Simulation summary

## Au<sub>4</sub>Ag<sub>3</sub>Al (P4/mmm)
HSE results
computed band gap: 0.00 eV

## (10-10)-oriented KCrS<sub>2</sub> surface (P-3m1), 12.4 Å film
PBEsol+DMFT results
computed band gap: 0.80 eV